compound & space group & system & functional & remark & smallest-magnitude principal value of the ²⁹Si hyperfine tensor [MHz] & intermediate-magnitude principal value of the ²⁹Si hyperfine tensor [MHz] & ²⁹Si HF tensor principal value A$_{ii}$ (largest in magnitude) [MHz] \\
\hline
4H-SiC & P63mc & C on Si's site next to F on C's site, 4H polytype, charge 0, spin 1/2, on the hexagonal site of Si and the quasi-cubic site of C, about Cs symmetry, nucleus: Si with 4 C at 1.89 to 1.93 Å, 3.02 Å from the atom with the most spin, mean of 2 alike & HSE06 & the isotropic part lacks core polarization & -19.0 & -19.8 & -24.3 \\
beta-silicon nitride & P6$_{3}$/m & Rh at an interstitial site, charge +1, spin 1, about S6 symmetry, nucleus: Si with 4 N at 1.72 to 1.76 Å, 3.47 Å from the atom with the most spin, mean of 6 alike & HSE06 & the isotropic part lacks core polarization & 1.00 & 1.82 & 2.05 \\
zircon (ZrSiO$_{4}$) & - & F-vacancy pair (F$_\text{O}$–Va$_\text{O}$), charge 0, spin 1/2, about Cs symmetry, nucleus: Si with 2 O at 1.68 Å, with the most spin & HSE06 & this charge is never the stable one; the isotropic part lacks core polarization & 58.3 & 63.8 & -85.2 \\